DFT results

We ran r2SCAN ΔSCF on r2SCAN+rVV10 geometries on a Hf atom (in C6H18HfN3; bonded to 3 N, and to 3 O of the surface) of the adsorbed product of the step O-H* + Hf(NMe2)4 → O-Hf(NMe2)3* + HNMe2 on hydroxylated monoclinic HfO₂ (001) facet with 7.6 μ-OH groups per nm² (areal coverage of 0.95 per square nanometer) (remark: its lab check passed, but had no case like this; the product may have lower forms; less sure for a transition metal in a compound) and found that its core-level Hf 4f7/2 binding-energy shift (relative to the substrate's own line) is -0.81 eV, its initial-state part of the Hf 4f7/2 shift (relative to the substrate's own line) is -0.87 eV and its final-state (screening) part of the Hf 4f7/2 shift (relative to the substrate's own line) is 0.06 eV.